Computed values

## HgAgSI (P212121), (010) surface plane, 3.8 Å film
HSEsol results
calculated minimum direct energy gap: 3.110 eV

## HgIrCl6 (C2), sheet, 1 layer
vdW-DF-cx results
spin polarisation of the electronic states near the Fermi level: -59.99 %
maximum site-projected spin moment: 0.526 μB

## Na5PO4Te (P4/nmm)
hybrid DFT (HSE06) results
calculated band gap: 3.65 eV

## Zr2CoNiSb2 (I-42d)
MACE-MPA-0 (machine-learned potential) results
remark: without LO-TO splitting
maximum zone-center phonon frequency (no LO-TO splitting): 255 cm⁻¹